compound	functional	remark	density ρ of the insulating film [g/cm³]	relative permittivity of the insulating film at optical frequencies
amorphous Ba0.8Nb0.2O1.3 on GaN	r2SCAN	a learned potential made the glass	4.786	3.315